- monoclinic MoWReS₆ in #8: rev-vdW-DF2 (remark: doubtful) density of states within about 0.4 eV of the Fermi level 0.430 states/eV per atom